HSE06 gives monoclinic SnPb₃Se₄ (space group Cm, #8) a calculated VBM–CBM gap of 0.16 eV.
r2SCAN gives rhombohedral Cu₃VSSe₃ (space group R3m, #160) a K_0 of 42 GPa.
r2SCAN+rVV10 predicts that a gold-on-rhodium substitution (AuRh) in rhombohedral Mg₂RhAl₃ (space group R3̄m, #166) (1 out of 4) (remark: doubtful) has a density of electronic states g(E) within roughly 0.4 eV on either side of the Fermi level of 0.323 states/eV per atom.
r2SCAN predicts that tetragonal CsK₂InBr₄ (space group I4/mmm, #139) has a ΔE_f of -1.75 eV atom⁻¹.
PBEsol gives orthorhombic Sr₂Zn₂In₅Ga (space group Amm2, #38) a longitudinal wave velocity of the polycrystalline aggregate of 3.600 km s⁻¹, a v_t (polycrystal) of 2.021 km s⁻¹ and a Debye temperature from elastic constants of 231.1 K.
PBEsol gives a sulfur-on-oxygen substitution (SO) (site 1 of 2) in rhombohedral CaZn₂TeO₆ (space group R3, #146) (1 out of 24) (remark: doubtful: the cell isn't fully relaxed) a substitutional energy of 2.66 eV.
PBEsol gives tetragonal Lu₅ScIn₂O (space group I4mm, #107) a density of electronic states g(E) within roughly 0.4 eV on either side of the Fermi level of 0.864 states/eV per atom and a ΔH_mix relative to Sc₆In₂O (Fm3̄m) and Lu₆In₂O (Fm3̄m) of 5.891 meV/atom.
optB88-vdW predicts that hexagonal Ba₃SrCa₂O₆ (space group P6̄2m, #189) (remark: doubtful: it includes the strain energy of another functional's geometry) has a ΔH_mix relative to BaSrO₂ (P6̄m2) and BaCaO₂ (P6̄m2) of 2.986 meV/atom.